Task: estimate the DD-PBE0 on HSE06 geometries result for Au on Si's site next to Se on Si's site in diamond cubic Si in Fd-3m (charge +2, spin 1/2, about Cs symmetry, nucleus: Si with 4 Si at 2.34 to 2.37 Å, 6.08 Å from the atom with the most spin, mean of 2 alike).
Answer: spin density integrated over the atom's Voronoi cell 0.034 electrons

Q: What does PBEsol on HSE06 geometries give for a Cr substitutional on Ga in GaP (charge -2, spin 5/2, about Td symmetry, nucleus: P with 4 Ga at 2.35 to 2.36 Å, 9.74 Å from the atom with the most spin, mean of 12 alike)?
A: The spin density integrated over the atom's Voronoi cell is 0.004 electrons.

Task: estimate the r²SCAN on HSE06 geometries result for a Ni substitutional on Sn in rutile SnO₂ (charge -2, spin 1, about D2h symmetry, nucleus: Sn with 6 O at 1.99 to 2.09 Å, 3.67 Å from the atom with the most spin, mean of 4 alike).
Answer: spin density integrated over the atom's Voronoi cell 0.002 electrons

Q: What does r²SCAN on HSE06 geometries give for a complex of a Zr substitutional on Hf and a Si substitutional on Hf in o-HfO₂ in Pca2₁ (charge -1, spin 1/2, about C1 symmetry, nucleus: Hf with 7 O at 2.11 to 2.25 Å, 3.28 Å from the atom with the most spin) (remark: the electron may be partly the host's own)?
A: The spin density integrated over the atom's Voronoi cell is 0.008 electrons.